First-principles data

1. Cu (Fm-3m), O atom adsorption on the (111) surface, 12.4 Å terraces separated by type-A steps on unreconstructed (557), one step-bound O for every 7.6 Å of step, each with 2 step-edge and 2 step-bottom Cu neighbors: r²SCAN+rVV10 on rescaled PBEsol geometries (remark: not checked against measurements) energy relative to its best terrace site -0.22 eV
2. aniline adsorbed on bare cubic TaN(100), distorted, molecular adsorption, coverage 0.65 nm⁻²: r²SCAN+rVV10 (remark: the thin slab distorts; the surface is metastable, as it has a lower form) shortest bond from adsorbate C to surface Ta 2.33 Å, largest change in C-C bond length on adsorption 0.145 Å, largest change in C-N bond length on adsorption -0.037 Å
3. isolated Tc⁰–Ba⁰ atom pair, lowest-energy state found, ratio of the interatomic potential to the unscreened nuclear repulsion: scalar-relativistic r²SCAN (remark: not checked against measurements) screening function (0.35 Å apart) 0.0901, screening function (0.4 Å apart) 0.0711, screening function (0.45 Å apart) 0.0577, screening function (0.5 Å apart) 0.0475, screening function (0.6 Å apart) 0.0324, screening function (0.7 Å apart) 0.0218
4. gas-phase dissociative ionization e⁻ + NbEtF4 → NbF4⁺ + C2H5 + 2 e⁻: r²SCAN-D4//ωB97X-D3(BJ) (remark: not checked against measurements) thermochemical threshold energy at 0 K 10.19 eV
5. amorphous In-Ga-Zn oxide (In:Ga:Zn = 1:3:2), O atom (bonded to 1 In, 1 Ga and 1 Zn at 1.87 to 2.05 Å), defect-free, quenched sample 7: LAK on r²SCAN geometries (remark: such values missed their lab check; a learned potential made the glass) quadrupole coupling C_Q of ¹⁷O 3.27 MHz
6. thermal ALD of Ni2Si on Ni-terminated δ-Ni2Si(100) (axes b < a < c) from Ni(EtCp)2, then Si3H8, doses: 10 Pa for 2 s then 100 Pa for 10 s, with 5 s purges: a mean-field microkinetic model on RPBE//rev-vdW-DF2 (worse than guessing on published processes) (remark: this model missed its lab check; growth from the precursor alone may be false; the model has no sink for the precursor's carbon, so any that stays limits growth; saturation is unsure, as dense layers rebuild the surface; no growth of Ni2Si; that may be false, as this functional puts deposition too far uphill) net Ni growth per cycle (100 °C) 0.00 atoms/nm², net Si growth per cycle (100 °C) 0.00 atoms/nm², net Ni growth per cycle (200 °C) 0.00 atoms/nm², net Si growth per cycle (200 °C) 0.00 atoms/nm², net Ni growth per cycle (300 °C) 0.00 atoms/nm², net Si growth per cycle (300 °C) 0.00 atoms/nm²
7. gaseous WOCl4(SMe2), name: tetrachloro(dimethyl sulfide)oxotungsten: ωB97M-V//ωB97X-D3(BJ) S 3p share of the orbital emptied by vertical ionization 73 %, Cl 3p share of the orbital emptied by vertical ionization 10 %, H 1s share of the orbital emptied by vertical ionization 9 %, root-mean-square radius of the orbital emptied by vertical ionization 1.9 Å
8. isolated Ni⁰–Br⁰ atom pair, lowest-energy state found, with respect to the isolated atoms: scalar-relativistic MP2 (remark: not checked against measurements) interaction energy (1.5 Å apart) 5.780 eV, interaction energy (1.6 Å apart) 1.887 eV, interaction energy (1.8 Å apart) -2.151 eV, interaction energy (2 Å apart) -3.436 eV
9. dissociative electron attachment to gas-phase InHI2 yielding I⁻ and InHI: ωB97M-V//ωB97X-D3(BJ) (remark: not checked against measurements) thermochemical threshold energy at 0 K -0.18 eV
10. Al5 cluster adsorbed on monolayer WS2, most stable structure located, not reacted with the substrate: rev-vdW-DF2 (remark: the same calculation in r2SCAN+rVV10 missed its lab check; a larger cell may hold a lower, longer shape) binding energy per atom against isolated adatoms (positive if bound) 0.82 eV, energy to detach one atom as an isolated adatom 0.94 eV, energy per atom relative to the bulk metal 1.35 eV, binding energy per atom against free atoms (positive if bound) 2.00 eV, energy to split into adsorbed clusters of 3 and 2 atoms 2.07 eV
11. Ir(111) with a terrace F coverage of 3.9 nm⁻², etch step *IrF + *F → IrF2(g) (the Ir is an adatom, and takes F from the terrace), surface area of 1.02 nm² per cell: transition-state theory on RPBE//r²SCAN+rVV10 (remark: not checked against measurements; a higher saddle may lie on the way; a structure isn't fully relaxed; the products lie above the transition state) log10 of the rate constant of crossing the barrier in s⁻¹ (25 °C) 1.6, log10 of the rate constant of crossing the barrier in s⁻¹ (250 °C) 6.2, log10 of the rate constant of crossing the barrier in s⁻¹ (600 °C) 8.7
12. 0.25 ML O(hcp)/Ru(0001)-(2×2), C atom (in C9H15Pt; bonded to 3 C and Pt, and to Ru of the surface) of the adsorbed product of the step Pt(MeCp)Me3 → C9H15Pt* + H* (Pt(MeCp)Me3 dissociates at a C-H bond of the ring's methyl), surface coverage 0.99 nm⁻²: RPBE ΔSCF on r²SCAN+rVV10 geometries (remark: its lab check passed, but had no case like this; the product may have lower forms) core-level C 1s binding energy (from the Fermi level, calibrated to one measured line) 284.82 eV
13. amorphous phase of In-Ga-Zn-O with 2:3:1 cation stoichiometry, In atom (neighbours O at 2.13, 2.13, 2.14, 2.17 and 2.19 Å; nearest metal In at 3.22 Å; 4.53 Å from the defect) at an O vacancy (charge +1; the missing O was bonded to 2 Ga and 1 Zn; nearest metals Ga at 1.8 Å, Zn at 2.0 Å, In at 2.5 Å, Ga at 3.0 Å and Zn at 3.2 Å): LAK on r²SCAN geometries (remark: a learned potential made the glass; it may ionize in a larger cell; this form is never the stable one in HSE06) net s spin on the atom (in its PAW sphere) 0.005 electrons, net p spin on the atom (in its PAW sphere) 0.002 electrons, net d spin on the atom (in its PAW sphere) 0.001 electrons
14. aqueous cleavage of the Si-H bond of Si(SiH3)3-H (a cluster model of silicon) by two HF, 3 additional explicit water molecules, 1 M preassociated etchant, direct pathway without adduct formation: r²SCAN-D4/SMD//B3LYP-D4 (remark: this method missed its lab check) Gibbs energy of the reactant complex relative to the separated reactants (25 °C) 32.9 kJ/mol, Gibbs energy of the transition state relative to the separated reactants (Si-F forms, Si-H breaks and 5 H transfers, 25 °C) 89.9 kJ/mol, Gibbs energy of the product complex relative to the separated reactants (25 °C) -7.3 kJ/mol
15. VSi2 (P6_222), random substitution of vanadium by silicon, defect-to-lattice-site ratio 5.8:100, corresponding to 17% of the vanadium positions: LDA on PBEsol geometries density of states at the Fermi level 0.46 states/(eV atom)
16. Si, Bi_Si-C_Si associate, defect charge +1, point group C3v: r2SCAN mean distance from C to 3 Si neighbours (for the defect's C, 64-site cell, one k-point) 1.989 Å, net spin moment 0 μB